## N/Mo(110) (single adatom)
r²SCAN+rVV10 results
shortest distance to an Mo atom at the transition state of the lowest-barrier hop: 1.88 Å
z_TS − z_top(clean) for the lowest-barrier hop: 1.27 Å
Bader charge at the saddle point for the most favorable hop: -1.18 e
absolute Hirshfeld spin moment of the adatom at the saddle point of the easiest hop: 0.00 μB